Formula & Symmetry & Case & Method & Remark & Density of states within about 0.4 eV of the Fermi energy [states/eV per atom] \\
\hline
Al2AgNi & P4/mmm & cobalt substitutional on nickel, 1 in 8 & OFR2 & doubtful & 0.312 \\
AlPtRh2 & I-4m2 & - & HISS & - & 0.647 \\
AgAu4La2Ge3 & P-4m2 & - & r2SCAN-L & - & 0.431 \\
Ba2IrAgN & P4/mmm & B substituting for N, 1 in 6 & LDA & - & 0.414 \\